Relaxed structures from a DFT study of an O vacancy near the interface of amorphous La2O3 on amorphous SiO2

They can include metastable forms and reference structures, such as a clean host or a free molecule. Learned potentials proposed many of the starting structures, and made any amorphous part.

A reaction's end (H2La36O123Si35), relaxed in r2SCAN:
196
Lattice="11 0 0 0 11 0 0 0 26.0342" pbc="T T T"
O 4.561 5.753 0.02
Si 1.359 3.889 0.067
La 4.892 10.43 0.078
O 5.715 8.084 0.273
O 0.936 8.19 0.354
La 1.317 0.86 0.451
O 7.389 10.821 0.581
O 9.956 0.415 0.812
La 8.719 2.977 0.783
O 2.727 3.331 0.819
O 0.115 3.282 0.908
La 10.323 6.439 0.957
O 3.001 10.453 1.097
La 2.805 7.021 1.405
O 6.086 3.221 1.515
O 8.766 4.959 2.218
La 7.241 8.96 2.475
O 5.368 10.531 2.455
O 0.898 6.129 2.636
O 9.535 8.315 2.615
O 8.577 1.999 2.838
La 6.426 5.277 2.752
O 1.275 0.935 2.896
O 4.079 5.682 2.928
La 10.059 0.009 3.281
La 2.656 3.787 3.314
La 6.343 1.509 3.406
O 2.779 8.291 3.398
La 3.079 10.606 3.48
O 6.426 7.431 3.993
O 4.051 2.2 4.104
La 9.556 3.886 4.294
La 0.172 7.587 4.296
O 7.923 10.228 4.386
O 6.906 3.955 4.509
O 0.945 3.625 4.874
O 0.446 9.863 4.919
O 10.061 1.602 5.023
La 4.054 7.122 4.953
O 3.556 4.9 5.601
O 10.013 5.765 5.659
O 6.252 1.288 5.79
La 1.176 1.449 5.829
O 2.991 10.728 6.03
La 5.275 3.431 6.136
O 1.85 7.36 6.115
La 7.527 8.489 6.064
La 8.469 0.973 6.488
La 1.43 5.094 6.732
O 5.333 8.134 6.808
La 1.346 9.358 7.156
O 9.466 8.166 7.391
La 4.903 10.672 7.377
O 8.748 3.15 7.479
O 7.395 10.243 7.638
O 10.738 0.281 7.694
O 1.531 2.804 7.711
La 8.923 5.789 7.879
O 6.12 4.913 8.076
O 4.967 1.99 8.217
O 10.947 5.265 8.617
O 3.238 9.555 8.689
O 2.912 5.364 8.851
La 4.831 6.68 8.933
La 10.564 2.767 9.127
La 7.03 2.958 9.166
La 9.34 9.757 9.154
La 3.181 2.936 9.369
H 6.379 10.802 9.724
O 8.856 1.341 9.947
O 8.601 4.436 10.075
H 5.859 0.068 10.205
O 0.318 8.928 10.441
La 1.206 6.015 10.48
O 1.139 3.664 10.719
O 2.554 1.197 10.868
La 2.533 9.797 10.867
O 3.157 7.349 11.095
O 5.939 6.572 11.155
O 6.521 2.478 11.486
O 4.115 3.805 11.533
O 8.486 9.927 11.477
La 6.528 8.752 11.75
La 8.049 5.391 11.992
La 8.528 1.202 12.176
O 4.896 10.476 12.267
Si 5.381 3.196 12.377
La 1.996 2.586 12.566
La 10.229 8.765 12.616
O 10.646 6.286 12.657
La 4.234 6.127 12.774
O 0.009 1.435 12.957
O 1.489 9.601 13.118
O 8.861 3.434 13.207
O 5.98 4.455 13.179
O 1.918 5.072 13.168
O 4.656 2.02 13.301
O 8.131 7.669 13.359
Si 4.772 0.402 13.568
Si 0.561 5.648 13.836
O 5.669 7.741 13.928
O 9.517 10.678 14.025
O 3.357 0.137 14.327
Si 10.61 0.787 14.407
O 6.105 0.22 14.52
Si 2.051 10.178 14.5
Si 7.115 7.748 14.64
Si 9.457 3.515 14.694
O 10.753 4.52 14.697
O 0.961 6.851 14.914
O 0.921 0.155 15.178
O 9.96 2.058 15.24
O 3.529 6.366 15.427
O 2.522 8.918 15.42
O 7.366 9.11 15.494
O 8.28 4.058 15.695
O 7.448 6.549 15.678
Si 2.231 7.372 15.76
Si 6.692 10.516 15.873
O 5.647 4.755 16.184
Si 7.25 5.11 16.361
O 7.775 0.453 16.636
Si 4.241 5.42 16.599
O 5.442 10.278 16.88
O 3.116 4.307 16.956
O 2.082 7.312 17.375
O 0.969 2.901 17.724
O 4.487 6.409 17.86
Si 8.271 1.163 17.996
O 7.602 5.162 17.959
O 9.882 1.349 18.073
O 7.549 2.599 18.189
Si 2.378 3.543 18.178
Si 3.338 7.428 18.411
Si 5.182 9.892 18.423
O 3.91 8.916 18.506
O 3.4 2.381 18.634
Si 10.747 2.551 18.736
O 9.757 3.829 18.913
Si 8.135 3.945 18.888
O 6.512 9.166 19.047
O 4.833 0.236 19.257
O 7.866 0.337 19.314
O 1.967 4.548 19.391
Si 3.763 1.311 19.787
O 2.878 6.949 19.857
Si 7.593 9.922 20.002
O 0.36 2.158 20.194
O 2.43 0.534 20.271
O 9.03 9.205 20.256
O 7.616 4.069 20.415
Si 2.518 5.537 20.544
O 4.405 2.167 21.009
Si 1.095 1.004 21.075
O 3.862 4.827 21.087
O 0.316 8.196 21.227
O 0.043 10.794 21.167
Si 10.247 9.406 21.336
O 6.818 10.165 21.396
O 1.493 5.926 21.747
Si 4.401 3.533 21.87
Si 7.457 3.803 21.996
Si 1.329 7.474 22.271
O 2.851 8.091 22.262
O 5.881 3.854 22.393
O 1.617 1.555 22.509
O 8.011 2.339 22.462
O 8.171 4.971 22.833
O 9.547 9.418 22.781
Si 6.294 10.094 22.892
O 4.744 9.681 23.097
O 3.489 3.336 23.195
Si 3.863 8.362 23.473
O 6.366 0.55 23.594
O 7.16 9.024 23.737
Si 2.44 2.189 23.761
O 4.894 7.179 23.838
O 0.82 7.745 23.778
Si 7.565 1.639 23.871
O 8.982 7.12 24.002
Si 8.741 8.696 23.953
Si 8.322 5.66 24.289
O 8.798 0.823 24.555
O 1.345 2.987 24.676
O 0.944 10.323 24.741
O 3.351 1.316 24.771
O 3.036 8.667 24.849
O 7.018 2.716 24.909
O 6.869 5.935 24.999
Si 1.326 8.811 24.965
O 9.23 4.901 25.337
Si 5.528 6.811 25.317
O 9.157 9.286 25.399
La 4.87 3.472 25.681
Si 8.822 10.82 25.882
O 1.372 5.468 25.953

A reaction's end (H2La36O123Si35), relaxed in r2SCAN:
196
Lattice="11 0 0 0 11 0 0 0 26.0342" pbc="T T T"
Si 1.355 3.894 0.045
La 4.924 10.427 0.07
O 5.71 8.079 0.256
O 0.949 8.197 0.339
La 1.349 0.868 0.442
O 7.418 10.811 0.58
O 9.981 0.421 0.796
La 8.717 2.977 0.764
O 2.726 3.351 0.805
O 0.112 3.293 0.892
La 10.325 6.444 0.891
O 3.03 10.45 1.08
La 2.818 7.017 1.365
O 6.085 3.248 1.529
O 8.781 4.972 2.176
La 7.272 8.974 2.494
O 5.394 10.544 2.452
O 0.911 6.093 2.574
O 9.549 8.304 2.564
O 8.598 2.024 2.841
La 6.465 5.293 2.781
O 1.314 0.95 2.89
O 4.112 5.711 2.911
La 10.09 0.032 3.26
La 2.723 3.808 3.295
La 6.349 1.526 3.43
O 2.741 8.274 3.376
La 3.118 10.6 3.468
O 6.421 7.458 4.032
O 4.056 2.189 4.093
La 9.643 3.91 4.205
La 0.237 7.583 4.202
O 7.961 10.25 4.371
O 6.964 4.002 4.543
O 1.006 3.662 4.854
La 4.043 7.123 4.949
O 0.446 9.861 4.86
O 10.155 1.643 5.005
O 3.596 4.912 5.601
O 10.006 5.793 5.62
O 6.287 1.347 5.799
La 1.266 1.511 5.77
O 3.071 10.722 5.98
O 1.836 7.35 6.08
La 7.444 8.481 6.111
La 5.33 3.456 6.193
La 8.505 0.952 6.418
La 1.435 5.117 6.753
O 5.302 8.114 6.867
La 1.408 9.429 7.07
O 8.747 3.033 7.554
O 7.409 10.294 7.625
La 4.918 10.653 7.574
O 10.631 0.051 7.681
O 1.5 2.774 7.718
La 8.781 5.542 7.796
O 8.806 7.862 7.897
O 6.235 4.866 8.087
O 4.966 2.006 8.261
O 10.93 5.264 8.598
O 2.999 9.822 8.657
O 2.916 5.383 8.825
La 4.858 6.688 8.995
La 7.037 2.764 9.248
La 10.584 2.83 9.232
La 9.304 9.81 9.194
La 3.158 2.955 9.396
H 5.382 9.017 9.661
O 8.999 1.321 10.069
O 8.6 4.464 10.061
La 1.183 6.11 10.43
O 0.296 8.687 10.542
O 1.147 3.74 10.75
H 6.598 0.248 10.815
O 2.506 1.243 10.885
La 2.569 9.822 10.89
O 3.208 7.35 11.041
O 6.119 6.655 11.094
O 4.112 3.875 11.536
O 8.605 9.694 11.471
O 6.647 2.862 11.571
La 6.409 8.948 11.745
La 7.947 5.262 12.051
La 8.398 1.102 12.204
Si 5.353 3.3 12.425
O 4.584 10.345 12.462
La 1.981 2.633 12.598
O 10.665 6.274 12.612
La 10.275 8.739 12.737
La 4.212 6.223 12.787
O 0.047 1.487 13.052
O 1.5 9.726 13.137
O 4.688 2.008 13.221
O 8.826 3.367 13.247
O 1.949 5.108 13.216
O 5.84 4.549 13.326
O 8.159 7.547 13.373
Si 4.664 0.418 13.639
Si 0.559 5.663 13.822
O 5.665 7.784 13.904
O 9.462 10.743 14.022
O 6.054 0.22 14.512
O 3.268 0.325 14.488
Si 10.571 0.826 14.458
Si 7.119 7.737 14.606
Si 2.018 10.262 14.555
Si 9.441 3.524 14.718
O 10.734 4.541 14.675
O 0.939 6.907 14.879
O 0.817 0.113 15.272
O 9.937 2.089 15.319
O 3.51 6.4 15.422
O 2.53 8.957 15.399
O 7.4 9.138 15.403
O 8.263 4.126 15.686
O 7.354 6.6 15.739
Si 2.215 7.415 15.741
Si 6.684 10.501 15.846
O 5.616 4.749 16.226
Si 7.213 5.14 16.382
O 7.75 0.449 16.621
Si 4.209 5.436 16.596
O 3.069 4.333 16.938
O 5.448 10.214 16.857
O 2.05 7.353 17.355
O 0.953 2.89 17.718
O 4.445 6.424 17.859
Si 8.255 1.16 17.979
O 7.589 5.17 17.974
O 9.866 1.332 18.08
O 7.542 2.602 18.16
Si 2.358 3.549 18.163
Si 3.299 7.447 18.404
Si 5.174 9.883 18.41
O 3.887 8.928 18.518
O 3.398 2.398 18.606
Si 10.733 2.538 18.731
O 9.746 3.819 18.905
Si 8.125 3.939 18.877
O 6.497 9.158 19.052
O 4.833 0.251 19.211
O 7.836 0.339 19.297
O 1.948 4.54 19.389
Si 3.766 1.323 19.753
O 2.826 6.954 19.842
Si 7.586 9.923 19.99
O 2.436 0.544 20.245
O 0.352 2.152 20.189
O 9.029 9.214 20.233
O 7.603 4.046 20.404
Si 2.502 5.537 20.533
O 4.408 2.178 20.978
Si 1.102 1 21.059
O 3.857 4.837 21.066
O 0.306 8.184 21.212
O 0.058 10.781 21.152
Si 10.247 9.402 21.314
O 6.824 10.166 21.391
Si 4.394 3.54 21.848
O 1.49 5.921 21.75
Si 7.446 3.8 21.984
O 2.847 8.094 22.245
Si 1.326 7.475 22.259
O 5.872 3.854 22.385
O 1.626 1.543 22.496
O 8.005 2.341 22.462
O 8.159 4.979 22.807
O 9.542 9.415 22.758
Si 6.298 10.091 22.884
O 4.746 9.684 23.08
O 3.479 3.34 23.171
Si 3.866 8.364 23.452
O 6.371 0.544 23.595
Si 2.445 2.187 23.745
O 7.164 9.022 23.733
O 4.904 7.185 23.809
O 0.816 7.761 23.764
Si 7.566 1.636 23.868
Si 8.747 8.695 23.938
O 8.985 7.118 23.997
Si 8.315 5.657 24.266
O 8.805 0.828 24.549
O 1.345 2.975 24.665
O 0.962 10.335 24.732
O 3.365 1.327 24.761
O 3.043 8.664 24.831
O 7.014 2.706 24.911
Si 1.336 8.822 24.949
O 6.867 5.932 24.983
O 9.225 4.886 25.304
Si 5.526 6.813 25.291
O 9.18 9.288 25.377
La 4.874 3.478 25.68
O 1.367 5.471 25.9
Si 8.847 10.819 25.871
O 4.543 5.755 26.009

A reaction's end (H2La36O123Si35), relaxed in r2SCAN:
196
Lattice="11 0 0 0 11 0 0 0 26.0342" pbc="T T T"
O 4.555 5.769 0.01
Si 1.347 3.895 0.054
La 4.869 10.453 0.053
O 5.705 8.105 0.252
O 0.921 8.194 0.337
La 1.306 0.87 0.456
O 7.379 10.838 0.558
O 9.945 0.428 0.803
La 8.698 2.987 0.771
O 2.715 3.341 0.811
O 0.101 3.297 0.897
La 10.308 6.437 0.924
O 2.983 10.453 1.085
La 2.791 7.027 1.383
O 6.081 3.241 1.508
O 8.751 4.973 2.199
La 7.225 8.967 2.418
O 5.355 10.546 2.424
O 0.89 6.113 2.599
O 9.508 8.306 2.588
O 8.573 2.023 2.832
La 6.417 5.287 2.757
O 1.277 0.942 2.915
O 4.064 5.7 2.919
La 10.032 0.022 3.276
La 2.66 3.796 3.304
La 6.341 1.504 3.415
O 2.723 8.291 3.388
La 3.093 10.609 3.472
O 6.384 7.466 3.97
O 4.058 2.221 4.094
La 0.181 7.579 4.246
La 9.558 3.895 4.27
O 7.883 10.272 4.32
O 6.91 3.984 4.52
O 0.946 3.626 4.862
La 4.014 7.127 4.946
O 0.363 9.851 4.907
O 10.053 1.617 5.026
O 3.548 4.907 5.598
O 10.011 5.767 5.653
O 6.244 1.324 5.788
La 1.175 1.464 5.796
La 7.455 8.535 6.001
O 2.987 10.726 5.986
La 5.277 3.441 6.141
O 1.815 7.351 6.096
La 8.447 0.998 6.499
La 1.403 5.097 6.732
O 5.297 8.144 6.819
La 1.309 9.392 7.121
O 8.733 3.16 7.487
O 9.128 8.037 7.542
La 4.877 10.629 7.492
O 7.366 10.262 7.618
O 10.624 0.194 7.704
O 1.483 2.779 7.709
La 8.842 5.719 7.859
O 6.211 4.982 8.07
O 4.968 2.004 8.248
O 10.928 5.27 8.612
O 3.007 9.709 8.625
O 2.894 5.362 8.835
La 4.787 6.73 8.952
La 10.534 2.8 9.158
La 7.001 2.966 9.196
La 9.289 9.772 9.159
La 3.145 2.925 9.369
H 5.444 9.093 9.639
O 8.817 1.376 9.946
O 8.603 4.447 10.075
O 0.315 8.931 10.435
La 1.194 6.032 10.451
H 8.72 7.453 10.578
O 1.128 3.683 10.723
O 2.549 1.214 10.89
La 2.597 9.81 10.857
O 3.177 7.33 11.046
O 6.01 6.592 11.089
O 8.452 9.986 11.447
O 6.513 2.484 11.503
O 4.122 3.83 11.504
La 6.497 8.797 11.721
La 8.067 5.443 11.996
La 8.51 1.231 12.19
O 4.9 10.514 12.292
Si 5.372 3.222 12.372
La 1.992 2.608 12.579
O 10.671 6.301 12.63
La 10.217 8.777 12.562
La 4.248 6.146 12.747
O 0.002 1.47 12.955
O 1.489 9.624 13.095
O 8.851 3.465 13.203
O 5.972 4.489 13.164
O 1.945 5.099 13.157
O 4.63 2.066 13.307
O 8.165 7.659 13.389
Si 4.76 0.448 13.581
Si 0.579 5.666 13.817
O 5.678 7.76 13.885
O 9.511 10.697 13.997
O 3.342 0.172 14.333
Si 10.598 0.805 14.396
O 6.096 0.293 14.535
Si 2.042 10.197 14.482
Si 7.115 7.772 14.627
Si 9.461 3.542 14.683
O 10.777 4.523 14.665
O 0.968 6.861 14.903
O 0.905 0.166 15.166
O 9.94 2.075 15.231
O 3.54 6.385 15.411
O 2.52 8.935 15.399
O 7.342 9.151 15.46
O 8.3 4.117 15.685
O 7.399 6.595 15.705
Si 2.238 7.389 15.743
Si 6.679 10.551 15.868
O 5.647 4.755 16.178
Si 7.244 5.14 16.36
O 7.774 0.46 16.647
Si 4.242 5.43 16.584
O 3.11 4.322 16.937
O 5.424 10.307 16.866
O 2.089 7.327 17.358
O 0.963 2.916 17.716
O 4.487 6.415 17.849
Si 8.268 1.182 18
O 7.597 5.184 17.957
O 9.879 1.365 18.077
O 7.549 2.621 18.173
Si 2.374 3.56 18.162
Si 3.341 7.438 18.398
Si 5.177 9.912 18.407
O 3.914 8.926 18.494
O 3.396 2.399 18.622
Si 10.744 2.57 18.733
O 9.753 3.848 18.909
Si 8.131 3.965 18.879
O 6.518 9.193 19.016
O 4.825 0.25 19.249
O 7.858 0.371 19.328
O 1.964 4.567 19.375
Si 3.755 1.326 19.774
O 2.879 6.963 19.845
Si 7.588 9.941 19.988
O 0.36 2.182 20.192
O 9.026 9.225 20.237
O 2.42 0.548 20.254
O 7.605 4.082 20.403
Si 2.511 5.553 20.531
O 4.392 2.179 21.001
Si 1.09 1.019 21.065
O 3.847 4.837 21.086
O 0.311 8.216 21.207
O 0.032 10.814 21.156
Si 10.24 9.423 21.318
O 6.8 10.153 21.379
O 1.483 5.945 21.73
Si 4.389 3.543 21.865
Si 7.445 3.82 21.983
O 2.843 8.109 22.247
Si 1.321 7.494 22.253
O 5.87 3.865 22.383
O 1.618 1.557 22.501
O 8.005 2.359 22.452
O 8.155 4.995 22.813
O 9.538 9.426 22.763
Si 6.288 10.097 22.879
O 4.737 9.692 23.097
O 3.482 3.34 23.194
Si 3.853 8.373 23.462
O 6.368 0.557 23.572
O 7.155 9.026 23.722
Si 2.435 2.19 23.757
O 4.881 7.186 23.823
O 0.808 7.767 23.759
Si 7.558 1.652 23.856
Si 8.737 8.706 23.94
O 8.983 7.131 24.003
Si 8.311 5.672 24.273
O 8.795 0.844 24.542
O 1.336 2.982 24.671
O 0.935 10.339 24.739
O 3.347 1.319 24.769
O 3.024 8.677 24.837
O 6.999 2.721 24.896
O 6.862 5.953 24.987
Si 1.314 8.825 24.952
O 9.215 4.899 25.315
Si 5.519 6.827 25.302
O 9.151 9.304 25.382
La 4.862 3.487 25.679
O 1.364 5.473 25.922
Si 8.816 10.838 25.864

A reaction's end (H2La36O123Si35), relaxed in r2SCAN under constraints:
196
Lattice="11 0 0 0 11 0 0 0 26.0342" pbc="T T T"
O 4.576 5.77 0.007
Si 1.372 3.9 0.067
La 4.886 10.447 0.087
O 5.734 8.101 0.258
O 0.955 8.201 0.359
La 1.337 0.876 0.48
O 7.402 10.858 0.575
O 9.974 0.432 0.81
La 8.725 2.993 0.75
O 2.74 3.348 0.822
O 0.127 3.309 0.919
La 10.335 6.445 0.907
O 3.006 10.463 1.131
La 2.82 7.009 1.393
O 6.117 3.244 1.506
O 8.783 4.987 2.162
La 7.267 8.966 2.414
O 5.377 10.531 2.442
O 0.91 6.097 2.596
O 9.548 8.307 2.578
O 8.627 2.044 2.821
La 6.462 5.297 2.758
O 1.321 0.958 2.933
O 4.096 5.687 2.923
La 10.072 0.033 3.29
La 2.695 3.768 3.324
La 6.383 1.503 3.39
O 2.751 8.292 3.397
La 3.119 10.624 3.516
O 6.42 7.471 3.966
O 4.084 2.169 4.074
La 9.642 3.906 4.19
La 0.234 7.598 4.221
O 7.928 10.277 4.295
O 6.985 4.04 4.525
O 0.985 3.617 4.879
La 4.045 7.108 4.939
O 0.435 9.862 4.909
O 10.091 1.632 5.03
O 3.558 4.891 5.601
O 10.039 5.763 5.632
O 6.334 1.401 5.724
La 1.193 1.446 5.859
La 7.473 8.546 5.991
La 5.321 3.451 6.139
O 1.835 7.332 6.068
O 2.986 10.748 6.176
La 8.46 1.064 6.481
La 1.411 5.099 6.735
O 5.329 8.155 6.776
La 1.378 9.335 7.155
O 7.404 10.31 7.545
O 8.733 3.169 7.577
O 9.083 8 7.622
O 10.665 0.157 7.735
La 4.936 10.522 7.689
O 1.46 2.802 7.753
La 8.824 5.671 7.76
O 6.223 5.01 8.053
O 5.006 2.096 8.214
O 10.91 5.297 8.622
O 3.127 9.217 8.671
O 2.896 5.397 8.857
La 4.81 6.791 8.936
La 9.234 9.809 9.118
La 10.551 2.845 9.219
La 6.984 3.013 9.247
La 3.167 2.959 9.356
H 6.405 8.621 9.366
O 8.832 1.375 10
H 4.944 10.531 10.016
O 8.546 4.572 10.135
La 1.21 6.126 10.424
O 0.196 8.681 10.509
O 1.121 3.748 10.745
O 2.439 1.223 10.81
La 2.707 9.853 10.879
O 3.292 7.395 11.117
O 6.088 6.579 11.166
O 8.444 9.826 11.416
O 4.123 3.794 11.517
O 6.5 2.438 11.553
La 6.349 8.858 11.68
La 7.988 5.366 12.13
La 8.476 1.161 12.201
Si 5.342 3.165 12.408
La 1.952 2.622 12.551
O 10.643 6.312 12.633
La 10.262 8.795 12.641
O 4.699 10.388 12.563
La 4.247 6.127 12.782
O 10.995 1.464 13.017
O 1.527 9.728 13.106
O 8.817 3.373 13.23
O 5.949 4.422 13.214
O 1.93 5.108 13.173
O 4.561 2.03 13.329
O 8.138 7.657 13.323
Si 4.67 0.442 13.752
Si 0.553 5.663 13.813
O 5.659 7.702 13.918
O 9.45 10.719 14.007
Si 10.559 0.799 14.445
O 3.271 0.268 14.57
O 6.061 0.346 14.628
O 10.742 4.508 14.638
Si 7.118 7.766 14.593
Si 2.012 10.226 14.552
Si 9.443 3.508 14.702
O 0.929 6.855 14.915
O 0.802 0.09 15.246
O 9.929 2.068 15.297
O 3.505 6.375 15.425
O 2.49 8.918 15.402
O 7.345 9.16 15.404
O 8.28 4.114 15.679
O 7.458 6.601 15.679
Si 2.206 7.378 15.756
Si 6.692 10.537 15.897
O 5.651 4.801 16.18
Si 7.252 5.16 16.359
Si 4.235 5.443 16.597
O 7.804 0.422 16.676
O 5.457 10.25 16.907
O 3.125 4.319 16.963
O 2.068 7.329 17.374
O 0.978 2.905 17.734
O 4.476 6.435 17.856
Si 8.286 1.168 18.021
O 7.611 5.183 17.955
O 9.896 1.348 18.114
O 7.569 2.612 18.169
Si 2.387 3.552 18.183
Si 3.322 7.444 18.414
Si 5.183 9.89 18.45
O 3.9 8.929 18.53
O 3.413 2.393 18.639
Si 10.758 2.564 18.753
O 9.766 3.844 18.911
Si 8.143 3.959 18.875
O 6.515 9.17 19.076
O 4.839 0.244 19.269
O 7.857 0.362 19.344
O 1.97 4.555 19.397
Si 3.769 1.321 19.792
O 2.866 6.956 19.859
Si 7.597 9.938 20.019
O 0.374 2.187 20.215
O 2.432 0.546 20.271
O 9.037 9.224 20.261
O 7.613 4.074 20.399
Si 2.512 5.546 20.551
O 4.406 2.177 21.017
Si 1.104 1.02 21.084
O 3.852 4.836 21.103
O 0.322 8.217 21.232
O 0.046 10.816 21.171
Si 10.254 9.426 21.34
O 6.826 10.177 21.412
O 1.489 5.942 21.755
Si 4.401 3.543 21.879
Si 7.458 3.819 21.981
Si 1.334 7.493 22.276
O 2.857 8.106 22.264
O 5.885 3.87 22.386
O 1.636 1.554 22.52
O 8.016 2.357 22.451
O 8.172 4.999 22.803
O 9.553 9.44 22.785
Si 6.3 10.108 22.905
O 4.749 9.699 23.104
O 3.501 3.336 23.212
Si 3.872 8.377 23.474
O 6.377 0.566 23.601
O 7.167 9.034 23.745
Si 2.454 2.186 23.776
O 4.906 7.193 23.827
O 0.827 7.771 23.783
Si 7.574 1.659 23.863
O 8.998 7.138 24.002
Si 8.749 8.713 23.956
Si 8.332 5.673 24.265
O 8.812 0.852 24.552
O 1.353 2.977 24.689
O 3.366 1.316 24.789
O 0.964 10.345 24.758
O 7.025 2.742 24.892
O 3.05 8.68 24.854
O 6.886 5.95 24.986
Si 1.341 8.831 24.972
O 9.249 4.899 25.294
Si 5.545 6.827 25.304
O 9.163 9.307 25.4
La 4.886 3.489 25.689
O 1.391 5.476 25.917
Si 8.838 10.847 25.878

A reaction's end (H2La36O123Si35), relaxed in r2SCAN:
196
Lattice="11 0 0 0 11 0 0 0 26.0342" pbc="T T T"
Si 1.349 3.898 0.046
La 4.917 10.429 0.071
O 5.703 8.081 0.258
O 0.942 8.201 0.339
La 1.342 0.871 0.442
O 7.412 10.814 0.58
O 9.974 0.427 0.796
La 8.71 2.98 0.765
O 2.72 3.355 0.805
O 0.105 3.297 0.893
La 10.319 6.447 0.891
O 3.022 10.452 1.08
La 2.811 7.021 1.365
O 6.078 3.252 1.529
O 8.774 4.975 2.177
La 7.266 8.977 2.495
O 5.387 10.547 2.452
O 0.905 6.096 2.574
O 9.542 8.306 2.563
O 8.591 2.027 2.843
La 6.459 5.297 2.782
O 1.308 0.955 2.889
O 4.105 5.714 2.911
La 10.085 0.037 3.26
La 2.716 3.812 3.296
La 6.341 1.53 3.431
O 2.734 8.277 3.376
La 3.11 10.603 3.469
O 6.415 7.462 4.033
O 4.049 2.193 4.094
La 9.636 3.914 4.207
La 0.231 7.586 4.201
O 7.955 10.253 4.372
O 6.957 4.007 4.544
O 1 3.666 4.854
La 4.037 7.126 4.949
O 0.443 9.865 4.857
O 10.149 1.646 5.005
O 3.589 4.916 5.601
O 9.999 5.798 5.62
O 6.281 1.351 5.799
La 1.261 1.515 5.77
O 3.066 10.726 5.98
O 1.829 7.354 6.08
La 7.437 8.484 6.112
La 5.323 3.46 6.194
La 8.498 0.955 6.417
La 1.428 5.121 6.753
O 5.295 8.117 6.867
La 1.402 9.433 7.07
O 8.74 3.036 7.554
O 7.402 10.298 7.625
La 4.911 10.656 7.575
O 10.625 0.052 7.68
O 1.493 2.778 7.718
La 8.774 5.545 7.797
O 8.797 7.865 7.899
O 6.229 4.869 8.088
O 4.959 2.009 8.261
O 10.923 5.269 8.599
O 2.992 9.829 8.658
O 2.909 5.387 8.826
La 4.852 6.69 8.995
La 7.031 2.766 9.249
La 10.577 2.836 9.233
La 9.297 9.813 9.194
La 3.152 2.958 9.396
H 5.376 9.019 9.66
O 8.994 1.324 10.068
O 8.594 4.465 10.061
La 1.177 6.115 10.431
O 0.29 8.689 10.543
H 6.593 0.25 10.806
O 1.141 3.744 10.751
O 2.498 1.247 10.886
La 2.563 9.826 10.891
O 3.202 7.354 11.042
O 6.113 6.658 11.094
O 4.105 3.879 11.537
O 8.6 9.697 11.471
O 6.64 2.864 11.571
La 6.403 8.951 11.744
La 7.94 5.265 12.052
La 8.391 1.105 12.203
Si 5.347 3.303 12.426
O 4.58 10.35 12.462
La 1.973 2.637 12.599
O 10.658 6.278 12.613
La 10.269 8.743 12.737
La 4.205 6.226 12.787
O 0.039 1.489 13.051
O 1.495 9.729 13.138
O 4.682 2.013 13.223
O 8.819 3.369 13.248
O 1.942 5.112 13.216
O 5.834 4.553 13.325
O 8.151 7.553 13.371
Si 4.658 0.422 13.64
Si 0.552 5.667 13.823
O 5.658 7.787 13.904
O 9.455 10.745 14.023
O 6.048 0.225 14.514
O 3.262 0.328 14.488
Si 10.564 0.829 14.458
Si 7.111 7.741 14.606
Si 2.011 10.265 14.556
Si 9.434 3.526 14.718
O 10.727 4.543 14.674
O 0.931 6.909 14.881
O 0.81 0.117 15.272
O 9.931 2.092 15.319
O 3.503 6.403 15.423
O 2.522 8.96 15.401
O 7.391 9.14 15.405
O 8.257 4.128 15.688
O 7.351 6.601 15.735
Si 2.207 7.418 15.743
Si 6.678 10.505 15.847
O 5.609 4.753 16.225
Si 7.206 5.143 16.381
O 7.745 0.451 16.624
Si 4.203 5.44 16.596
O 3.063 4.337 16.939
O 5.44 10.222 16.858
O 2.043 7.356 17.357
O 0.946 2.895 17.719
O 4.439 6.428 17.859
Si 8.248 1.164 17.982
O 7.581 5.174 17.974
O 9.859 1.336 18.082
O 7.535 2.606 18.16
Si 2.351 3.552 18.163
Si 3.293 7.451 18.404
Si 5.167 9.887 18.41
O 3.881 8.932 18.517
O 3.39 2.4 18.605
Si 10.726 2.543 18.733
O 9.738 3.824 18.907
Si 8.117 3.943 18.878
O 6.491 9.162 19.05
O 4.826 0.254 19.214
O 7.829 0.344 19.301
O 1.942 4.543 19.39
Si 3.757 1.326 19.754
O 2.821 6.958 19.842
Si 7.579 9.926 19.99
O 2.427 0.547 20.245
O 0.344 2.157 20.191
O 9.024 9.219 20.231
O 7.594 4.05 20.404
Si 2.495 5.54 20.534
O 4.397 2.182 20.979
Si 1.094 1.004 21.06
O 3.851 4.842 21.069
O 0.302 8.19 21.21
O 0.049 10.787 21.154
Si 10.24 9.406 21.314
O 6.818 10.166 21.392
Si 4.387 3.544 21.849
O 1.482 5.926 21.75
Si 7.439 3.804 21.985
O 2.841 8.098 22.246
Si 1.319 7.479 22.259
O 5.864 3.856 22.386
O 1.619 1.546 22.496
O 8 2.347 22.462
O 8.15 4.985 22.807
O 9.534 9.416 22.757
Si 6.291 10.096 22.884
O 4.739 9.688 23.08
O 3.472 3.344 23.172
Si 3.86 8.368 23.452
O 6.363 0.55 23.592
Si 2.438 2.19 23.746
O 7.157 9.03 23.737
O 4.899 7.19 23.809
O 0.809 7.765 23.764
Si 7.559 1.641 23.868
Si 8.739 8.7 23.94
O 8.975 7.122 24.002
Si 8.307 5.66 24.267
O 8.798 0.831 24.549
O 1.338 2.977 24.666
O 0.956 10.339 24.732
O 3.359 1.331 24.761
O 3.036 8.666 24.832
O 7.007 2.709 24.912
Si 1.329 8.825 24.949
O 6.859 5.933 24.986
O 9.218 4.888 25.303
Si 5.519 6.815 25.292
O 9.177 9.293 25.377
La 4.867 3.482 25.68
O 1.36 5.474 25.9
Si 8.84 10.823 25.871
O 4.534 5.759 26.008
